At the HSE06 level, CsHgBiF6 (space group P312) shows an a-axis lattice constant of 6.294 angstrom and a unit cell dimension c of 6.230 angstrom. According to HSE06, the (010) surface of Cu2Zn3 (space group Fdd2) (9.2 Å film) (remark: doubtful: it includes the strain energy of another functional's geometry) has a surface energy γ of 1.27 J m-2. At the SOGGA level, niobium pentoxide (space group Pmmn) shows a harmonic average of the effective mass of holes over crystal directions of 2.183 mₑ. According to r²SCAN, zinc-blende CdTe (space group F-43m) has an a-axis lattice constant of 6.563 angstrom. Experiment gives CdTe (F-43m) a = 6.482 Å (zincblende, 298 K). According to OFR2, Na2CdGeO4 (space group I-4) has a harmonic average of the effective mass of holes over crystal directions of 2.914 mₑ. According to vdW-DF2, intermetallic Mn₃Rh₂Pt(101̄0) surface (space group P3̄m1) (film 3.7 angstroms in thickness) has a density of states within about 0.2 eV of the Fermi energy of 1.246 states/eV per atom, a near-EF spin polarization of 26.50 % and a highest spin magnetic moment among all atomic sites of 4.281 μB. According to HSE06+D3(BJ), neutral hydrogen at an interstitial site (Hᵢ) in rubidium oxide RbO₈ (space group P4/mmm) (calculated in a cell of 36 atoms) has a density of states within about 0.4 eV of the Fermi energy of 0.355 states/eV per atom. According to HSE06, a vanadium dopant on a manganese site in Na₂MnTeO₆ (space group R3) (1-in-4 replacement) (remark: doubtful) has a computed widest DOS gap near the Fermi level EF of 3.073 eV. At the PBEsol level, a copper dopant on a manganese site (Cu(Mn)) in MnIn₂GeO₆ (space group R3) (1-in-4 replacement) shows a substitution energy of 1.57 eV. At the r²SCAN level, intermetallic Ti₄FeNi(1 1 0) surface (space group P4/mmm) (film 8.4 angstroms in thickness) shows a surface energy γ of 2.14 J m-2. According to PBEsol, a neutral Te interstitial in Ge2STe (space group Cc) (32-atom cell) has a max. displacement of host atoms of 1.536 angstrom. At the rMGGAC level, CoPtAl6 (space group Cm) shows a density of states within about 0.4 eV of the Fermi energy of 0.420 states/eV per atom, a near-EF spin polarization of -16.66 % and a highest spin magnetic moment among all atomic sites of 1.675 μB. At the BEEF-vdW level, a silver dopant on a cadmium site (Ag(Cd)) in CdSnGe₂O₇ (space group Imma) (1-in-4 replacement) shows a total spin moment per cell of 1 μB and a highest spin magnetic moment among all atomic sites of 0.397 μB. According to r²SCAN, the barium strontium rhodium hydride Ba₃SrRh₂H₁₀ (space group Pmm2) has an atomic volume of 15.6 Å^3/atom. According to SOGGA, intermetallic TaNi₃Pd₃Al (space group Fmm2) (remark: doubtful: it includes the strain energy of another functional's geometry) has a ΔE_mix vs. P4/mmm TaPd₆Al and P4/mmm TaNi₆Al of 45.77 meV/atom. At the r²SCAN level, the (11-20) surface of MnNiSn (space group P63/mmc) (8.6 Å film) shows a density of states within about 0.2 eV of the Fermi energy of 0.505 states/eV per atom, a near-EF spin polarization of -26.72 % and a highest spin magnetic moment among all atomic sites of 4.141 μB. At the PBEsol+DMFT level, an arsenic dopant on a selenium site (As(Se)) (next to 3 Cr and 1 Mn) in manganese chromium aluminum selenide Mn₂Cr₃AlSe₈ (space group R3̄m) (1-in-16 replacement) shows a largest lasting magnetic moment of any d shell in the paramagnetic regime of 4.756 μB and a maximum instantaneous local moment of a d shell of 4.784 μB. At the r²SCAN level, intermetallic CoNi₃(101̄0) surface (space group R3̄m) (film 6.4 angstroms in thickness) shows a surface energy γ of 2.54 J m-2. At the AM05 level, an oxygen dopant on a carbon site (O(C)) in HfZr₂CN₂ (space group I4/mmm) (1-in-5 replacement) (remark: doubtful: it includes the strain energy of another functional's geometry) shows a substitution energy of -3.10 eV. According to PBEsol+DMFT, a neutral gallium vacancy (V(Ga)) in intermetallic TaMn₄Ga (space group F4̄3m) (calculated in a cell of 24 atoms) has a largest lasting magnetic moment of any d shell in the paramagnetic regime of 0.902 μB and a maximum instantaneous local moment of a d shell of 2.182 μB. According to MS-B86bl, an aluminum dopant on a magnesium site (Al(Mg)) in intermetallic MgTiGa₂ (space group P4/mmm) (1-in-8 replacement) (remark: doubtful: it includes the strain energy of another functional's geometry) has a substitution energy of -0.22 eV. At the optPBE-vdW level, the (1 0 0) face of indium gallium aluminum phosphide InGaAl₃P₅ (space group Imm2) (film 5.9 angstroms in thickness) shows an ionisation energy of 5.62 eV. At the LDA level, ScCuSSe(1 0 0) surface (space group C2/m) (film 18.6 angstroms in thickness) shows an electron affinity of 4.15 eV. According to r²SCAN, Ta₂Si₃C₅ (space group Cm) has a mass density of 7.100 g cm⁻³, a mean nearest-neighbour (NN) spacing of 1.929 angstrom, an a-axis lattice constant of 10.50 angstrom, a lattice parameter b of 3.191 angstrom, a unit cell dimension c of 8.096 angstrom and an angle β between the conventional lattice vectors a and c of 119.2 degrees.